DFT results

Compound  Symmetry  Theory  Remark  Formation energy referenced to the P4/mcc phases of Nb₄NiSi and Nb₄NiSn [meV atom⁻¹]
Nb8Ni2SnSi  P422  LAK  doubtful: it includes the strain energy of another functional's geometry  23.71